Computed values

initially bare TiN(100), then modified (N replaced by 3 Cl: 1.4 per nm²), recoil ejection of Cl from the surface, PKA: outermost Cl with 1 Cl–Ti bond to the surface, E_PKA = 4.37 eV, direction: outward normal, cell: 0.71 nm², temperature: 0 K, one trajectory / r2SCAN molecular dynamics (remark: the fragment may still share charge with the slab where its flight was stopped) / atomic-sphere magnetic moment of the Cl at t = 10.64 fs 0.00 Bohr magnetons / atomic-sphere magnetic moment of the Cl at t = 23.6 fs 0.00 Bohr magnetons / atomic-sphere magnetic moment of the Cl at t = 39.05 fs 0.00 Bohr magnetons / atomic-sphere magnetic moment of the Cl at t = 55.89 fs 0.00 Bohr magnetons / atomic-sphere magnetic moment of the Cl at t = 72.73 fs 0.00 Bohr magnetons
amorphous Si3N4 with 4.3 NH2 and 4.3 NH per nm², reaction N-H* + MoOF4 → N-MoOF3* + HF at a full inhibitor layer of acetylacetone (enol) (bound by Hacac + NH2* → C5H7O2* + NH3; 3.4 per nm²), less one molecule per cell,, 1.16 nm² cell / optB88-vdW//r2SCAN+rVV10 (remark: not checked against measurements; its edge-sharing tetrahedra may be unusually reactive; one patch of a glass that a learned potential made; the slab has a lower form) / transition-state level, with the zero of energy at the separated reactants 0.54 eV / surface reaction barrier starting from the adsorbed state 1.81 eV / ΔETS, inhibited minus uninhibited surface, each at its best site 1.28 eV / reaction energy between isolated reactants and isolated products -0.08 eV
Si [Fd-3m], N substituting for Si at the 30° Shockley partial, Burgers vector 1/6⟨112⟩, line along ⟨110⟩, glide plane (111), core structure: glide set, with its core atoms paired along the line, one defect per 15.4 Å of line / dielectric-dependent r2SCAN hybrid on r2SCAN geometries (remark: the same calculation in r2SCAN missed its lab check) / Eb to the dislocation (q = 0, Eb > 0 attractive) 1.30 eV
Y2Al3Si2 [C2/m], r2SCAN structure, axes b < c < a / r²SCAN / ρ0λ from the directionally averaged conductivity in the constant-mean-free-path approximation 19.6 ×10⁻¹⁶ Ω m²